Calculated properties

| Formula | Space group | System | Functional | Remark | Result |
|---|---|---|---|---|---|
| YAl3N4 | Cm | Pt on Al's site, an ordered alloy, on the 2a site with 4 N neighbours at a mean 1.95 Å | r2SCAN with HSE06 band edges | spin-orbit coupling matters here, and is left out; less sure for a partly filled d or f shell; a charge may not be stable; the host's gap may be too narrow | (-/2-) CTL above the VBM 2.62 eV; (-/2-) CTL below the CBM 1.09 eV; (2-/3-) CTL above the VBM 2.78 eV; (2-/3-) CTL below the CBM 0.93 eV |
| a-InGaO (In:Ga = 1:5) | - | In atom (bonded to 6 O; 2.78 Å from the defect) at interstitial H (charge +1; as a hydroxyl; nearest metals Ga at 2.4 Å, Ga at 2.6 Å, Ga at 2.7 Å, In at 2.8 Å and In at 2.9 Å) | r2SCAN | such values missed their lab check, which had only other elements; a learned potential made the glass; the sign means little, as η is near 1 | ¹¹⁵In nuclear quadrupole coupling constant (C_Q) 230 MHz; asymmetry ηQ of the quadrupole coupling tensor 0.92 |
| fcc Ni | - | diffusion of Ni-site W via Ni vacancies, path: the lowest for long-range travel | RPBE | - | E_mig 1.31 eV |
| adsorbate-free monoclinic ZrO₂(-111) surface | - | ordered monolayer of the carboxylic acid C12H22O2 (R-COOH → RCOO* + H*, R = undec-10-enyl, H* on a surface anion) | BEEF-vdW on rev-vdW-DF2 geometries | not checked against measurements; a small difference, which magnifies errors | reaction energy ΔEr per molecule inserted into the monolayer (from 2.25 to 4.51 molecules/nm², negative if downhill) -1.5 eV |
| amorphous In2O3 | - | In atom (bonded to 6 O at 2.09 to 2.37 Å) (the higher in coupling of 2 such), defect-free, quenched sample 7 | r2SCAN with semicore states | such values missed their lab check, which had only other elements; a learned potential made the glass | ¹¹⁵In nuclear quadrupole coupling constant (C_Q) -233 MHz |
| amino-functionalized (001) facet of monoclinic-phase HfO₂, carrying 3.8 NH₂ bridges and 3.8 OH bridges per nm² | - | surface Hf atom (bonded to 5 O and N, and to O of the adsorbate; 1.2 Å below the adsorbate-free surface's top heavy atom) beside intact adsorbed H2O, coverage 0.95 per nm² | r2SCAN ΔSCF on r2SCAN+rVV10 geometries | its lab check passed, but had no case like this; the surface is metastable, as it has a lower form; its calibration, in a metal, may not carry over; at best metastable, as a reacted form is lower; less sure for a transition metal in a compound | BE(Hf 4f7/2) relative to E_vac of the surface prior to adsorption (single-line experimental calibration) 20.68 eV |
| atomic H adsorbed on Ni/Si-terminated NiSi(111) precovered with 13.0 O per nm² | - | 1.16 nm² cell | rev-vdW-DF2 | the surface itself rearranges; the layer rearranges into a lower form than its reference; an adsorbed state may be short-lived; the layer has a lower arrangement that the search missed; may include a further rebuilding of the surface | sum of net atomic Bader charges over the adsorbate -0.36 e; change in surface work function after adsorption -0.08 eV; highest harmonic wavenumber of the adsorbate 1630 cm^-1 |
| amorphous mixed oxide of indium, gallium and zinc in the atomic proportions 10:1:1 | - | O atom (bonded to 3 In and 1 Zn; 2.90 Å from the defect) at interstitial H (charge +1; as a hydroxyl; nearest metals In at 2.5 Å, In at 2.6 Å, In at 2.6 Å, In at 2.7 Å and In at 3.2 Å) | r2SCAN | not checked against measurements; a learned potential made the glass; without the cell's charged background, about 0.2 eV higher per unit of positive charge; with the core hole its sign may differ | initial-state chemical shift of the O 1s binding energy from its mean in the defect-free film 0.61 eV; O 1s binding energy shift in the initial-state approximation, relative to the same atom without the defect 0.15 eV |
| a-InZnO (In:Zn = 1:1) | - | In atom (bonded to 5 O; 3.48 Å from the defect) at interstitial H (charge -1; as a hydroxyl; nearest metals Zn at 2.3 Å, In at 2.5 Å, Zn at 2.5 Å, Zn at 2.7 Å and In at 3.0 Å) | HSE06 on r2SCAN geometries | such values missed their lab check, which had only other elements; a learned potential made the glass; it may ionize in a larger cell; metals trap two of the electrons, and in HSE06 such forms are almost never as stable as charge +1; includes a lasting rearrangement of the glass | ¹¹⁵In nuclear quadrupole coupling constant (C_Q) -308 MHz |
| wz-GaN:Mg,Hf with 16.7% Mg and 16.7% Hf as percentages of all cation sites | - | (0001) film at 0% biaxial strain, one quasi-random Ga32Mg8Hf8N48 cell, lowest unconstrained path found for polarization reversal in 48 formula units | HSE06 on r2SCAN+rVV10 geometries | - | computed energy gap (at the transition state) 2.91 eV |
| an O vacancy with added H near the interface of amorphous Al2O3 on β-Ga2O3(-201) | - | 0.7 Å into the amorphous Al2O3 from interface 2 | HSE06 | one site in one model; a lower structure may be missing; the passivant doesn't stay bonded at the defect; its depth differs with its charge; not checked against measurements | passivation reaction energy (negative if exothermic) exchanging atoms with H2 molecules (Fermi level at mid-gap of β-Ga2O3) -2.06 eV |
| non-polar orthorhombic (Pbcn) ZrO2 with S on 3.12% of the anion sites | - | stress-free, Zr32O62S2 cell | HSE06 on r2SCAN+rVV10 geometries | not checked against measurements | computed energy gap (counting any defect levels) 4.91 eV |
| Al(CH3)I2 adsorbed on Al-terminated D023-ZrAl3(110) | - | - | rev-vdW-DF2 | some starts fell apart, so it may be short-lived | ΔZPVE on adsorption 0.01 eV; sum of net atomic Bader charges over the adsorbate -0.98 e; adsorption-induced work function shift Δφ for a surface area of 1.47 nm² per adsorbate 0.29 eV; highest harmonic wavenumber of the adsorbate 2993 cm^-1 |
| hexagonal GaN | - | Mn at the Ga position next to a Ga vacancy, charge -3, spin 2, about Cs symmetry, nucleus: Ga with 4 N at 1.92 to 1.96 Å, 3.24 Å from the atom with the most spin, mean of 2 alike | HSE06 | may be spin-contaminated | nuclear quadrupole coupling constant (NQCC) of gallium-69 -10.6 MHz; asymmetry of the EFG tensor 0.23; Voronoi spin population of the atom 0.008 electrons; site-projected net spin of s character (PAW sphere) 0.002 electrons; integrated p spin density inside the atomic PAW sphere 0.003 electrons; d contribution to the site's PAW-sphere spin magnetisation 0.002 electrons |
| 4H-SiC | - | Ir at the C position, 4H polytype, quasi-cubic (k) C site, charge -1, Ir relaxed off the site, no free-carrier scattering, 1e20 defects/cm³, averaged over directions | r2SCAN + T-matrix and Boltzmann transport | this method missed its lab check on dopants that give free carriers | lattice thermal conductivity κL at room temperature in the mass-only approximation for defect scattering 131 W m-1 K-1 |
| Si dangling bond back-bonded to three O atoms near the SiO₂/Si(110) interface | - | 4.3 Å into the amorphous SiO2 from interface 2, total charge 0, reaction: Si-H + H2O → Si-OH + H2 | r2SCAN + harmonic transition-state theory | one path at one site in one model; may include a change elsewhere in the stack; only H's modes are counted; no tunnelling; not checked against measurements | reverse H/D kinetic isotope effect at 125 °C 1.7; reverse H/D kinetic isotope effect at 400 °C 1.8 |
| a Ga vacancy near the interface of SiO2 on GaN(1-100) | - | 3.4 Å into the GaN from interface 2, at a site bonded to 4 N, Fermi level at the VBM of GaN, against α-Ga | HISS | one site in one model; a broken-symmetry spin state; a hybrid's energy for a metal is a doubtful reference; not checked against measurements | formation energy for a defect charge of +1 6.72 eV |
| amorphous mixed oxide of indium, gallium and zinc in the atomic proportions 1:2:1 | - | Zn atom (bonded to 5 O; to 4 O without the defect; 2.87 Å from the defect) at interstitial H (charge +1; as a hydroxyl; nearest metals Ga at 2.4 Å, Ga at 2.5 Å, Zn at 2.9 Å, In at 3.1 Å and Ga at 3.2 Å) | LAK on r2SCAN geometries | such values missed their lab check; a learned potential made the glass | ⁶⁷Zn quadrupole coupling constant (C_Q) 16.2 MHz |
| missing Ge atom close to the GeO₂/Ge(001) heterointerface | - | 7.9 Å into the Ge from interface 1, at a site bonded to 4 Ge | HSE06 | one site in one model; shallow levels aren't counted | charge state of lowest formation energy with EF at the germanium valence band edge 0.00 e; defect charge state with the Fermi level at the Ge conduction band edge -2 e |
| a-GaZnO (Ga:Zn = 1:1) | - | 90 O atoms, defect-free, quenched sample 7 | r2SCAN with semicore states | such values missed their lab check; a learned potential made the glass | site-averaged absolute value of C_Q for ¹⁷O (all O sites) 4.08 MHz; mean absolute value of C_Q (e²qQ/h) for ¹⁷O at the 60 sites bound to 3 metal centres 4.78 MHz; mean absolute value of C_Q (e²qQ/h) for ¹⁷O at the 30 sites bound to 4 metal centres 2.69 MHz |
| diamond cubic Si | Fd-3m | Bi on Si's site next to interstitial F, in its lowest form at each charge | DD-r2SCAN | the pair may not be bound | trace of the relaxation volume tensor for q = +2, EF at the VBM 29.1 Å3; trace of the relaxation volume tensor for q = +2, EF at the CBM 23.6 Å3; lower bound over defect orientations of the formation energy change per unit tensile biaxial strain in the (001) plane, charge +2, Fermi level at VBM -231 meV/%; (dE_f/dε_∥)_max over orientations, (001) biaxial strain, tension positive, q = +2, EF = E_VBM -220 meV/%; dE_f/dε for uniaxial stress ∥ [110] (ε > 0 in tension, q = +2, EF = E_VBM, min. over orientations) -152 meV/%; upper limit over orientations of the formation energy vs. tensile strain slope, uniaxial stress along [110], charge +2, Fermi energy at the valence band edge -63 meV/% |
| a-InZnO (In:Zn = 1:3) | - | Zn atom (bonded to 4 O; 3.58 Å from the defect) at an O vacancy with one H 2.2 Å away (charge -1; as H on metal; the missing O was bonded to 1 In and 3 Zn; the metals nearest to the vacant site are Zn at 1.6 Å, In at 1.9 Å, Zn at 2.1 Å, Zn at 2.2 Å and Zn at 3.2 Å) | LAK on r2SCAN geometries | such values missed their lab check; a learned potential made the glass; the structure isn't a minimum in HSE06; it may ionize in a larger cell; metals trap two of the electrons, and in HSE06 such forms are almost never as stable as charge +1 | ⁶⁷Zn quadrupole coupling constant (C_Q) 17.9 MHz |
| hydroxylated α-Al₂O₃(0001) surface with 15.3 bridging OH groups per nm² | - | N atom (bonded to 3 C and Al) of intact adsorbed AlH3(NEtMe2), coverage 0.73 per nm² | HSE06 ΔSCF on r2SCAN+rVV10 geometries | its lab check passed, but had no case like this | BE(N 1s) relative to E_vac of the surface prior to adsorption (single-line experimental calibration) 404.76 eV |
| amorphous In-Ga-Zn oxide (In:Ga:Zn = 4:1:1) | - | In atom (with a share of the trapped electrons; neighbours O at 2.17, 2.19, 2.19 and 2.27 Å; nearest metal In at 2.99 Å; 1.89 Å from the defect) at an O vacancy with one H 2.9 Å away (charge -1; as H on metal; the missing O was bonded to 3 In and 1 Zn; the metals nearest to the vacant site are In at 1.9 Å, In at 2.1 Å, Zn at 2.2 Å, In at 2.2 Å and In at 3.6 Å) | r2SCAN | a learned potential made the glass; it may ionize in a larger cell; metals trap two of the electrons, and in HSE06 such forms are almost never as stable as charge +1 | defect-induced increase in the s-electron population of the atom's sphere 0.13 |
| amorphous Ga-Zn oxide (Ga:Zn = 1:2) | - | O atom (neighbours Ga at 1.82 Å (which has 4 O), Zn at 1.95 Å (4 O), Zn at 1.96 Å (4 O)), defect-free, quenched sample 5, 1 eV broadening, energy scale calibrated to ZnO's measured peak | r2SCAN with a full core hole | not checked against measurements; a learned potential made the glass | peak absorption cross section at the oxygen K edge (1st peak out of 2) 1.20 Mb; peak absorption cross section at the oxygen K edge (2nd peak out of 2) 0.51 Mb |
| amorphous Al₂SiO₅ network | - | reaction Si-O + H2 → Si-H + H-O of one molecule with one Si-O bond, at one 1.64 Å bond picked as typical, with the attacked Si bonded to 4 O, and the leaving O to 1 Si and 2 Al at angles of 128° and 132° to the bond | PBE0-D3(BJ) on r2SCAN+rVV10 geometries | not checked against measurements; a learned potential made the glass; the search is unsure in glasses with a metal | energy of the pre-reaction complex relative to the gas-phase molecule and the bare glass 0.05 eV |
| wurtzite AlN | No. 186 | C at the N position next to Ga at the Al position, charge -1, atom: C with 3 Al at 1.89 Å and 1 Ga at 1.92 Å, part of the defect | PBEsol ΔSCF on r2SCAN geometries | such values missed their lab check | ΔEB(C 1s) relative to C_N (q = -1) 0.29 eV |
| Re | No. 194 | unsupported Ø 1.05 nm nanowire with [10-10] axial orientation, made, 28 atoms per repeat, 300 K, current along the wire | r2SCAN | not checked against measurements; magnetic here, unlike the bulk, perhaps spuriously; functionals differ widely on its moments | conductance in the ballistic limit 5.94 G₀; specific ballistic conductance Gb/A 0.534 ×10¹⁵ S/m²; per-area ballistic conductance ratio (G/A)/(G/A)_bulk 0.480; σ/σ_bulk in the constant relaxation time approximation with τ = τ_bulk 0.197; ratio of majority-spin to total ballistic conductance 52 % |
| rutile GeO₂ | - | Os at the Ge position, charge 0, spin 1, about D2h symmetry, nucleus: Ge with 6 O at 1.86 to 1.91 Å, 3.46 Å from the atom with the most spin, mean of 4 alike | HSE06 | - | ⁷³Ge NQCC (eQV_zz/h) 17.6 MHz; asymmetry of the EFG tensor 0.59; Voronoi spin population of the atom 0.004 electrons; site-projected net spin of s character (PAW sphere) 0.002 electrons; integrated p spin density inside the atomic PAW sphere 0.002 electrons; d contribution to the site's PAW-sphere spin magnetisation 0.001 electrons |
| tetragonal (P42/nmc) ZrO2 with Al on 12.5% of the cation sites and compensating vacancies on 3.12% of the O sites, with the dopants filling adjacent cation planes in turn, normal to the polar phase's a axis | - | stress-free, Zr28Al4O62 cell | HSE06 on r2SCAN+rVV10 geometries | not checked against measurements | computed energy gap (counting any defect levels) 5.44 eV |
| planar-constrained hexagonal h-BeO with 41.7% of the cations replaced by Mg | - | stress-free, one quasi-random Be28Mg20O48 cell | r2SCAN+rVV10 | - | Be effective coordination number 3.2; mean bond length of beryllium atoms 1.624 angstrom; Mg effective coordination number 4.5; mean bond length of magnesium atoms 1.979 angstrom; O effective coordination number 2.6; mean bond length of oxygen atoms 1.673 angstrom |
| RuSi | No. 221 | interstitial Fe atom | optB86b-vdW on r2SCAN geometries | not checked against measurements | dissolution energy of Fe, referenced to bulk Fe 5.39 eV |